Simulation summary

Q: What does HSE06 (partly with r2SCAN force constants) + T-matrix and Boltzmann transport give for a fluorine-on-oxygen substitution (F<sub>O</sub>) in monoclinic gallium oxide (threefold-coordinated O site with two octahedral Ga neighbors, charge state +1, free-carrier scattering neglected, directionally averaged) (remark: the same calculation in r2SCAN missed its lab check on dopants that give free carriers; the defect's scattering is probably a little low)?
A: The threshold defect concentration (lowering the lattice thermal conductivity at 300 K by 10%) is 2.1e+20 cm⁻³.

Q: What does HSE06 (partly with r2SCAN force constants) + T-matrix and Boltzmann transport give for the hydrogen interstitial (H<sub>i</sub>) in zinc-blende Ge<sub>0.5</sub>Si<sub>0.5</sub> (ordered host, defect in charge state +1, excluding free-carrier scattering) (remark: the same calculation in r2SCAN missed its lab check on dopants that give free carriers; the real, disordered material conducts heat much less well; rough, as an atom is too loosely held to be harmonic)?
A: The threshold defect concentration (lowering the lattice thermal conductivity at 300 K by 10%) is 1.1e+19 cm⁻³ and the threshold defect concentration (lowering the lattice thermal conductivity at 300 K by 50%) is 2.7e+20 cm⁻³.

Q: What does HSE06 (partly with r2SCAN force constants) + T-matrix and Boltzmann transport give for an yttrium-on-gallium substitution (Y<sub>Ga</sub>) in zinc-blende gallium arsenide (F-43m) (neutral charge state) (remark: the same calculation in r2SCAN missed its lab check; from a small supercell, whose images affect the defect strongly)?
A: The threshold defect concentration (lowering the lattice thermal conductivity at 300 K by 10%) is 3.7e+18 cm⁻³ and the threshold defect concentration (lowering the lattice thermal conductivity at 300 K by 50%) is 9.8e+19 cm⁻³.

Q: What does PBEsol (partly with r2SCAN force constants) + T-matrix and Boltzmann transport give for the hydrogen interstitial (H<sub>i</sub>) in cubic boron nitride (F-43m) (charge-neutral, 1 unpaired spin) (remark: the same calculation in r2SCAN missed its lab check; leaves out scattering by the defect's spin or reorientation; from a small supercell, whose images affect the defect strongly)?
A: The threshold defect concentration (lowering the lattice thermal conductivity at 300 K by 10%) is 1.5e+19 cm⁻³ and the threshold defect concentration (lowering the lattice thermal conductivity at 300 K by 50%) is 2.5e+20 cm⁻³.